First-principles data

LiFeO₆Cl in P312; hybrid DFT (HSE06); mass density 3.724 g/cm³; avg. NN distance rNN 1.732 Å; lattice parameter a 4.625 Å; length of lattice vector c 4.674 Å; average distance from the Li site to its 6 nearest neighbors 2.222 Å